germanium monosulfide (space group No. 186) was studied in rev-vdW-DF2, where its ΔE relative to the B1 phase equals 159.8 meV/atom.